orthorhombic bixbyite Mn2O3
functional: B3LYP
remark: in its own antiferromagnetic order
net magnetic moment μ: 0.00 μ_B/atom

KV2O13I3 (space group Ima2)
functional: r2SCANh
calculated bandgap energy: 2.63 eV